DFT results

Task: estimate the r2SCAN+rVV10 result for Cl substituting for O (site 1 of 2) in WV2O6 (space group P42/mnm) (1 in 24).
Answer: density of states within about 0.4 eV of the Fermi energy 0.293 states/eV per atom, near-EF spin polarization 95.41 %, net spin magnetisation per cell 17 Bohr magnetons and maximum spin magnetic moment on a single atom 1.667 Bohr magnetons

Q: What does GGA-PBEsol give for the (1 0 0) facet of ordered Cd0.2Zn0.8O (space group I-4, no. 82) (3.7 Å thin film)?
A: The E_vac − E_VBM is 6.35 eV.

Task: estimate the DFT-LDA result for lead substituting for indium in ordered In0.25Ga0.75P0.25As0.75 (space group R3m, no. 160) (1/4 substitution) (remark: doubtful: it includes the strain energy of another functional's geometry).
Answer: ΔE_sub 1.19 eV

Q: What does MACE-MPA-0 (machine-learned potential) give for CuAg4 (space group Immm)?
A: The mean atomic volume is 16.9 Å^3/atom.

Q: What does r2SCAN+rVV10 give for the (1 0 0) facet of Na5InO4 (space group Pmmn, no. 59) (11.0 Å thin film)?
A: The E_vac − E_VBM is 4.10 eV.

Q: What does HSE give for the (0 0 1) facet of Y5InTe4 (space group I4/m, no. 87) (9.1 Å thin film)?
A: The calculated bandgap energy is 0.00 eV.

Task: estimate the r²SCAN result for the (11-20) facet of MgPb2SSe2 (space group P3m1, no. 156) (8.2 Å thin film).
Answer: electron affinity (EA) 3.18 eV

Task: estimate the r2SCAN+SOC result for DyBiV2O8 (space group I-4m2, no. 119) (remark: doubtful: it includes the strain energy of another functional's geometry).
Answer: DyVO4–BiVO4 mixing energy (I41/amd endmembers as reference) 3.988 meV atom⁻¹